MgVI4 (P2/m) by HSE06+D3 -> net spin moment 0.50 μ_B/atom
FePt5 (No. 123) by GGA-PBEsol -> lattice parameter a 2.736 Å, c-axis lattice parameter 11.62 Å, density 19.69 g/cm³, mean nearest-neighbour distance 2.680 Å, smallest interatomic separation 2.625 Å
Ti2Si3C5 (No. 44), neutral C vacancy defect (next to 1 Si and 3 Ti), 50-atom supercell by HSE -> theoretical widest band gap in the vicinity of the Fermi level 1.018 eV, theoretical electronic gap between occupied and empty levels 0.166 eV
BaYZn2Ge2 (No. 164), (11-20) surface, d_slab = 6.4 Å by HSE -> electronic DOS in a window of about ±0.2 eV centered on the Fermi energy 0.342 states/eV per atom